Calculated properties

PBEsol on r²SCAN+rVV10 geometries gives a slab model of the orthorhombic Pca21 Hf₀.₅Zr₀.₅O₂ (100) surface (free-standing, 6 cation layers) (P along c, Hf/Zr alternating planes, 1×2, bare, 1×Ba_Hf and 1×V_O per 51 Å² cell, dopants in cation layer 2 from the undoped film's lower-vacuum-level face) (remark: not checked against measurements; includes a lasting rearrangement of the host) a solution energy per Ba, taking up rock-salt BaO and giving off monoclinic HfO₂ of 0.509 eV per Ba and a doping-induced change in the work function difference between faces (initially higher vacuum-level face minus initially lower) of 0.33 eV.